{"formula": "ZrS2 (zirconium disulphide)", "sg": "P63mc, #186", "xc": "rev-vdW-DF2", "m_h* (harmonic average over directions) [m_0]": 0.766, "shear modulus (VRH average) [GPa]": 21.64, "Young's modulus (Voigt–Reuss–Hill average) [GPa]": 54.24, "second-order elastic constant C11 [GPa]": 132.9, "second-order elastic constant C12 [GPa]": 27.49}
{"formula": "zinc-blende cadmium(II) selenide", "case": "+2.25% [111] uniaxial strain, lateral dimensions fixed", "xc": "GLLB-SC", "m_h* (harmonic average over directions) [m_0]": 0.243, "measured": "unstrained CdSe (P63mc): hole mass 0.6 m_e (density-of-states)"}